DFT results

We ran r²SCAN on NbPV$_2$ (Cmcm, No. 63) and found that its elastic shear modulus is 114 GPa, its E-modulus is 291 GPa, its Poisson's coefficient ν is 0.27, its ρ is 6.70 g/cc, its bulk modulus is 214 GPa and its elastic anisotropy (universal index) is 0.04.
We ran r²SCAN on LaRuZn2 (C2/c) and found that its atomic volume is 20 Å^3/atom.